Computed values

| Crystal | Case | Theory | Remark | Result |
|---|---|---|---|---|
| In-substituted polar orthorhombic HfO2 with In on 6.25% of cation sites and 1.56% of the O sites vacant to compensate it | stress-free, single Hf30In2O63 special quasirandom structure, collective polarization reversal through the nonpolar tetragonal intermediate | r²SCAN+rVV10 | - | transition-state cell volume normalized per cation site 33.20 Å³; calculated band gap (at the transition state) 4.1 eV |
| low-cristobalite SiO2 (101) facet terminated by single silanols at 4.9/nm² | N atom (in a molecule with no bond to the surface; bonded to H and 2 C; donating an H bond to O) of intact adsorbed pyrrole, coverage 0.61 × 10¹⁴ cm⁻² | r²SCAN ΔSCF on r²SCAN+rVV10 geometries | its lab check passed, but had no case like this | EB(N 1s) (adsorbate-free surface E_vac = 0, calibrated to one experimental line) 405.70 eV |
| clean (111) surface of copper | reaction AlHMe2 → AlHMe* + Me* (AlHMe2 = hydridodimethylaluminium), slab cell with a surface area of 0.88 nm² | r²SCAN+rVV10 | this method missed its lab check on barriers | activation energy from the adsorbed state 0.42 eV; ΔE‡ relative to the separated reactants -1.32 eV |
| reaction Ru(cod)(CO)3* + O* → Ru(cyclo[CCH2CH2CHCHCH2CH2CH])(CO)3* + OH* on Ru(0001) | cod: 1,5-cyclooctadiene | r²SCAN+rVV10//rev-vdW-DF2 | the same calculation in rev-vdW-DF2 missed its lab check; a ligand is bound by another atom than usual; only an estimate, as no saddle converged | ETS − EIS, with the reactants adsorbed separately as the initial state 2.07 eV |
| HfO2 in the monoclinic P21/c phase, V substituting on 6.25% of cation sites and N on 3.12% of anion sites | σ = 0, single SQS configuration, Hf30V2O62N2 | r²SCAN+rVV10 | - | mean V charge state from Bader partitioning, positive for electron loss 2.16 e; mean Hf charge state from Bader partitioning, positive for electron loss 2.72 e; mean O charge state from Bader partitioning, positive for electron loss -1.35 e; mean N charge state from Bader partitioning, positive for electron loss -1.13 e |
| a-InGaZnO4 (cooling rate 3 K/ps) | O atom (bonded to 1 In, 1 Ga and 1 Zn; 3.24 Å from the defect) at an O vacancy (charge +2; the missing O was bonded to 1 In, 2 Ga and 1 Zn; nearest metals In at 2.2 Å, Zn at 2.4 Å, Ga at 2.5 Å, Ga at 2.8 Å and In at 3.1 Å) | r2SCAN | such values missed their lab check; a learned potential made the glass | ¹⁷O quadrupolar coupling constant C_Q 5.60 MHz; quadrupolar asymmetry parameter ηQ 0.46 |
| gaseous SnH(tBu) | name: (tert-butyl)hydridotin | ωB97M-V//ωB97X-D3(BJ) | not checked against measurements | AEA 1.08 eV |
| the gas-phase reaction Si2H6 → SiH3 + SiH3 | - | a collision-limit estimate on CCSD(T)//PBE0-D3(BJ) | not checked against measurements | upper bound on log10(k∞/s⁻¹) at 200 °C -16.9; upper bound on log10(k∞/s⁻¹) at 300 °C -10.9; upper bound on log10(k∞/s⁻¹) at 400 °C -6.6 |